{"compound": "MnMoZr", "space_group": "#74", "method": "r2SCAN", "shear modulus [GPa]": 65, "Young's modulus [GPa]": 171}
{"compound": "Ba3Sn5", "space_group": "Cmcm", "method": "r2SCAN", "shear modulus [GPa]": 20, "Young's modulus [GPa]": 49}